DFT results

[r2SCAN] UIr2Ge2 (P4/nmm): density = 14.21 g/cm³, energy above competing phases = -15 meV/atom, cohesive energy = 6.14 eV/atom, states at Fermi level = 0.65 per eV per atom
[PBE] SrSiO3 (strontium metasilicate) (P2_1): density = 3.60 g/cm³, energy above competing phases = 49 meV/atom, cohesive energy = 6.07 eV/atom [expt.: SrSiO3 (hexagonal SrSiO3): density = 3.65 g/cm³ (single crystal)]
[r2SCAN] KTi4CO4 (R-3m), no spin: density = 4.70 g/cm³, cohesive energy = 6.15 eV/atom, states at Fermi level = 0.638 per eV per atom
[r2SCAN] double perovskite Sr2ScTaO6 (P2_1/c): density = 6.30 g/cm³, energy above competing phases = -77 meV/atom, cohesive energy = 6.76 eV/atom